Calculated properties

| Formula | Case | Theory | Remark | Result |
|---|---|---|---|---|
| SiO₂(101) (α-cristobalite) with 4.9 single silanols/nm², post-modified with 1.2 HF/nm² | recoil ejection of H2O from the surface, kick along the outward normal to the group H2O as a whole, which has no covalent bonds to the surface and whose H lies 0.12 Å below the highest atom, 1.63 nm² cell at 0 K | r²SCAN | not checked against measurements | frozen-fragment dissociation energy for loss of neutral H₂O 0.87 eV |
| Si0.5Ge0.5(100)-(2×1), with one H on each dimer atom, then modified (added HF: 3.3 per nm²) | recoil ejection of H from the surface, kick along the outward normal to the H atom, which has 1 H-Ge bond to the surface and lies 1.79 Å below the highest atom, 1.22 nm² cell at 0 K | r²SCAN | not checked against measurements | unrelaxed removal energy of neutral H (all atoms fixed) 3.19 eV |
| initially bare Si(100), with buckled dimers (p(2×2)), then modified (added HF: 6.8 per nm²) | recoil ejection of H from the surface, kick along the outward normal to the H atom, which has 1 H-Si bond to the surface and lies 1.88 Å below the highest atom, 1.18 nm² cell at 0 K | r²SCAN | this method missed its lab check on differences between elements' cohesive energies | unrelaxed removal energy of neutral H (all atoms fixed) 3.51 eV |
| β-Si₃N₄(0001) with surface densities of 6.0 nm⁻² NH₂ and 6.0 nm⁻² NH, further modified by 1.3 nm⁻² of added HF | recoil ejection of H from the surface, kick along the outward normal to the H atom and not to its ligands, which has 1 H-F bond to the surface or its ligands and lies 1.54 Å below the highest atom, 1.50 nm² cell at 0 K | PBEsol on r2SCAN geometries | not checked against measurements | unrelaxed removal energy of neutral H (all atoms fixed) 5.52 eV |
| initially bare amorphous InGaZnO4, then modified (added HCl: 7.7 per nm²) | recoil ejection of ZnCl from the surface, kick along the outward normal to the group ZnCl as a whole with ligands that it shared with its neighbours, which has 1 Zn-O, 2 Zn-Cl and 1 Cl-Zn bonds to the surface and whose Zn lies 0.91 Å below the highest atom, 1.16 nm² cell at 0 K | r²SCAN | not checked against measurements; a learned potential made the glass | frozen-fragment dissociation energy for loss of neutral ZnCl 7.15 eV |
| bare MgO(100) | recoil ejection of Mg from the surface, kick 50° from the outward normal at a random open azimuth to the Mg atom, which has 5 Mg-O bonds to the surface and lies 0.04 Å below the highest atom, 1.41 nm² cell at 0 K | HSE06 on r2SCAN geometries | not checked against measurements | unrelaxed removal energy of neutral Mg (all atoms fixed) 11.43 eV |
| bare bixbyite Y2O3(111) | recoil ejection of O from the surface, kick along the outward normal to the O atom, which has 3 O-Y bonds to the surface and is outermost, 1.94 nm² cell at 0 K | r²SCAN | not checked against measurements | unrelaxed removal energy of neutral O (all atoms fixed) 9.56 eV |
| initially adsorbate-free Al(110) slab with Br added at an areal density of 2.2 nm⁻² | recoil ejection of Br from the surface, kick along the outward normal to the Br atom, which has 1 Br-Al bond to the surface and is outermost, 0.90 nm² cell at 0 K | r2SCAN+rVV10 on r2SCAN geometries | the same calculation in r2SCAN missed its lab check on differences between elements' cohesive energies | unrelaxed removal energy of neutral Br (all atoms fixed) 3.44 eV |
| initially bare Ge(100), with buckled dimers (p(2×2)), then modified (added Br: 4.7 per nm²) | recoil ejection of Br from the surface, kick along the outward normal to the Br atom, which has 1 Br-Ge bond to the surface and is outermost, 1.28 nm² cell at 0 K | PBEsol on r2SCAN geometries | the same calculation in r2SCAN missed its lab check on differences between elements' cohesive energies | unrelaxed removal energy of neutral Br (all atoms fixed) 3.23 eV |
| hydroxylated monoclinic HfO2(001), with 7.6 bridging OH per nm², then modified (added HCl: 7.6 per nm²) | recoil ejection of HCl from the surface, kick along the outward normal to the group HCl as a whole, which has no covalent bonds to the surface and whose Cl is outermost, 1.06 nm² cell at 0 K | r²SCAN | not checked against measurements | frozen-fragment dissociation energy for loss of neutral HCl 0.40 eV |
| hydroxylated anatase TiO2(001), with 4.7 terminal OH per nm² | recoil ejection of Ti(OH) from the surface, kick along the outward normal to the group Ti(OH) as a whole, which has 4 Ti-O bonds to the surface and whose Ti lies 2.25 Å below the highest atom, 1.28 nm² cell at 0 K | r2SCAN+rVV10 on r2SCAN geometries | not checked against measurements | frozen-fragment dissociation energy for loss of neutral Ti(OH) 17.50 eV |
| AlN(0001) with an F to top-Al ratio of 3:4 | recoil ejection of Al from the surface, kick along the outward normal to the Al atom, which has 3 Al-N and 2 Al-F bonds to the surface and lies 1.69 Å below the highest atom, 1.00 nm² cell at 0 K | RPBE on r2SCAN geometries | not checked against measurements | unrelaxed removal energy of neutral Al (all atoms fixed) 12.34 eV |
| monoclinic ZrO₂(1̄11), initially bare, with O replaced by 2 F at 3.0 per nm² | recoil ejection of Zr from the surface, kick along the outward normal to the Zr atom, which has 4 Zr-O and 3 Zr-F bonds to the surface and lies 1.76 Å below the highest atom, 1.33 nm² cell at 0 K | PBEsol on r2SCAN geometries | not checked against measurements; the free atom's calculated spin isn't the real one's | unrelaxed removal energy of neutral Zr (all atoms fixed) 25.31 eV |
| fluorinated alpha-Al₂O₃ (0001) bearing 5.1 on-top F/nm² and 5.1 bridge-bonded F/nm² | recoil ejection of O from the surface, kick along the outward normal to the O atom, which has 3 O-Al bonds to the surface and lies 2.37 Å below the highest atom, 1.37 nm² cell at 0 K | r²SCAN | not checked against measurements | unrelaxed removal energy of neutral O (all atoms fixed) 10.07 eV |
| initially bare Mo(100), then modified (added F: 10.1 per nm²) | recoil ejection of F from the surface, kick along the outward normal to the F atom, which has 2 F-Mo bonds to the surface and is outermost, 0.79 nm² cell at 0 K | r²SCAN | this method missed its lab check on differences between elements' cohesive energies | unrelaxed removal energy of neutral F (all atoms fixed) 5.46 eV |